ωB97X-D3(BJ) gives gaseous Co(MeCp)(chd) (name: (1,3-cyclohexadiene)(methylcyclopentadienyl)cobalt) a length of the shortest bond between central Co and ligand C of 1.961 Å, a maximum Co–C distance (central atom to ligand) of 2.098 Å and a MeCp-Co-chd angle of 176 degrees.